TiMoSSe2Te (space group Pm), 1 + 1 superlattice by LDA (remark: doubtful: it includes the strain energy of another functional's geometry) => formation energy -0.82 eV per atom
MoN4WZr2 (space group P-6m2), superlattice with a 3 + 3 repeat by PBEsol => density of states within about 0.4 eV of the Fermi level 0.413 states/eV per atom
Hf2NbNiSi4 (space group Pm) by r²SCAN => density of states within about 0.4 eV of the Fermi level 0.414 states/eV per atom
Al2AsIn2Sb3 (space group Pmm2) by PBE => formation energy -0.17 eV per atom